Computed values

Task: estimate the rev-vdW-DF2//r²SCAN+rVV10 result for bis(ethylcyclopentadienyl)ruthenium adsorbed on a full inhibitor layer of methoxytrimethylsilane (bound by SiMe3(OMe) → SiC4H11O* + ½ H2; 2.5 per nm²), less one molecule per cell, on bare Ru(0001) (1.57 nm² cell) (remark: not checked against measurements).
Answer: molecular ΔE_ads (negative for binding) -0.79 eV

Task: estimate the RPBE//r²SCAN+rVV10 result for bis(tert-butylimido)bis(dimethylamido)molybdenum adsorbed on bare Pt(111) surface (1.07 nm² supercell) (remark: not checked against measurements; its electronic state is in doubt).
Answer: molecular ΔE_ads (negative for binding) 0.94 eV

Q: What does optB88-vdW//r²SCAN+rVV10 give for tris(dimethylamino)silane adsorbed on bare W(110) surface (1.13 nm² supercell) (remark: not checked against measurements)?
A: The molecular ΔE_ads (negative for binding) is -1.82 eV.

Task: estimate the ωB97M-V//r²SCAN+rVV10 result for Mo(CO)6 adsorbed on a full inhibitor layer of methanesulfonic acid (bound by MeSO3H + OH* → CH3SO3* + H2O; 3.6 per nm²), less one molecule per cell, on amorphous Al2O3 surface bearing 7.2 OH groups per nm² (1.11 nm² supercell) (remark: not checked against measurements; one patch of a glass that a learned potential made; the slab has a lower form).
Answer: molecular ΔE_ads (negative for binding) -0.83 eV

Task: estimate the HSE06-D3(BJ)//r²SCAN+rVV10 result for bis(ethylcyclopentadienyl)ruthenium adsorbed on a full inhibitor layer of pivalic acid (bound by tBuCOOH + OH* → C5H9O2* + H2O; 2.8 per nm²) on amorphous SiO2 with 4.1 OH per nm² (1.45 nm² cell) (remark: not checked against measurements; one patch of a glass that a learned potential made; the slab has a lower form).
Answer: molecular ΔE_ads (negative for binding) -0.65 eV

Q: What does optB88-vdW//r²SCAN+rVV10 give for aniline adsorbed on bare Mo(110) (1.12 nm² cell) (remark: not checked against measurements)?
A: The molecular ΔE_ads (negative for binding) is -2.94 eV.

Task: estimate the r²SCAN+rVV10 result for SiH3(NSi2H6) adsorbed on H-terminated Si(100)-(2×1), one H per surface dimer atom (1.18 nm² supercell) (remark: not checked against measurements).
Answer: molecular ΔE_ads (negative for binding) -0.42 eV

Task: estimate the optB88-vdW//r²SCAN+rVV10 result for MoO2Cl2 adsorbed on a full inhibitor layer of ethanol (bound by EtOH → C2H5O* + ½ H2; 6.7 per nm²) on clean TiN(100) (1.78 nm² supercell) (remark: not checked against measurements; its electronic state is in doubt; the adsorbed precursor is ionized, so this holds only at about one per cell).
Answer: molecular ΔE_ads (negative for binding) -0.74 eV

Task: estimate the optB88-vdW//r²SCAN+rVV10 result for MoO2Cl2 adsorbed on a full inhibitor layer of 2,2,6,6-tetramethyl-3,5-heptanedione (enol) (bound by Hthd + NH2* → C11H19O2* + NH3; 1.7 per nm²) on amorphous Si3N4 with 4.3 NH2 and 4.3 NH per 100 Å² of surface (1.16 nm² supercell) (remark: not checked against measurements; one patch of a glass that a learned potential made; the slab has a lower form).
Answer: molecular ΔE_ads (negative for binding) -0.52 eV

Q: What does HSE06-D3(BJ)//r²SCAN+rVV10 give for HfI4 adsorbed on a full inhibitor layer of butylphosphonic acid (bound by BuPO3H2 + OH* → PC4H10O3* + H2O; 3.3 per nm²) on amorphous HfO2 with 6.7 OH per nm² (1.19 nm² cell) (remark: not checked against measurements; one patch of a glass that a learned potential made)?
A: The molecular ΔE_ads (negative for binding) is -0.85 eV.

Task: estimate the rev-vdW-DF2//r²SCAN+rVV10 result for HfCl4 adsorbed on a full inhibitor layer of 1-octanethiol (bound by OctSH → C8H17S* + ½ H2; 6.1 per nm²) on bare Cu(111) surface (1.48 nm² supercell) (remark: not checked against measurements).
Answer: molecular ΔE_ads (negative for binding) -0.29 eV

Task: estimate the optB88-vdW//r²SCAN+rVV10 result for HfCl4 adsorbed on a full inhibitor layer of (dimethylamino)trimethylsilane (bound by SiMe3(NMe2) + H* → SiC3H9* + C2H7N; 2.7 per nm²) on amorphous WO3 with 4.1 OH/nm² (model of the native oxide on W) (1.46 nm² supercell) (remark: not checked against measurements; one patch of a glass that a learned potential made).
Answer: molecular ΔE_ads (negative for binding) -0.55 eV

Q: What does HSE06-D3(BJ)//r²SCAN+rVV10 give for MoCl5 adsorbed on a full inhibitor layer of acetylacetone (enol) (bound by Hacac + OH* → C5H7O2* + H2O; 3.0 per nm²) on hydroxylated monoclinic ZrO2(-111), with 4.5 bridging OH per nm² (1.33 nm² cell) (remark: not checked against measurements; includes a rearrangement of the surface; the adsorbed precursor is ionized, so this holds only at about one per cell)?
A: The molecular ΔE_ads (negative for binding) is -0.69 eV.

Q: What does r²SCAN+rVV10 give for tetrakis(dimethylamido)hafnium adsorbed on a full inhibitor layer of butanethiol (bound by BuSH + OH* → C4H9S* + H2O; 5.7 per nm²) on wurtzite CoO(0001) with 5.7 bridging OH per nm² (a model of cobalt's native oxide) (1.40 nm² cell) (remark: not checked against measurements)?
A: The molecular ΔE_ads (negative for binding) is -0.56 eV.

Task: estimate the rev-vdW-DF2//r²SCAN+rVV10 result for SiH4 adsorbed on Si0.5Ge0.5(100)-(2×1), with one H on each dimer atom (1.22 nm² cell) (remark: not checked against measurements; one random arrangement of the alloy).
Answer: molecular ΔE_ads (negative for binding) -0.20 eV

Task: estimate the ωB97M-V//r²SCAN+rVV10 result for tetrakis(dimethylamido)hafnium adsorbed on a full inhibitor layer of (dimethylamino)trimethylsilane (bound by SiMe3(NMe2) + H* → SiC3H9* + C2H7N; 3.9 per nm²), less one molecule per cell, on amorphous Ta2O5 surface bearing 4.7 OH groups per nm² (1.27 nm² supercell) (remark: not checked against measurements; one patch of a glass that a learned potential made; the slab has a lower form).
Answer: molecular ΔE_ads (negative for binding) -0.67 eV